Computed values

| Formula | Symmetry | System | Method | Result |
|---|---|---|---|---|
| NiPtO3 | R-3 | - | r²SCAN+U | volume 11 Å³ per atom |
| SnGe4 | I41/a | (310) surface | r²SCAN+rVV10 | surface energy 1.2 J/m² |
| hexagonal Mg$_{3}$Pt$_{2}$Sr | P6/mmm | - | DFT-r2SCAN | shear modulus 34 GPa; Young's modulus 88 GPa |
| Cs2Lu2Ti3O10 | C2/c | (100) surface | r²SCAN+U+rVV10 | surface energy 0.2 J/m² |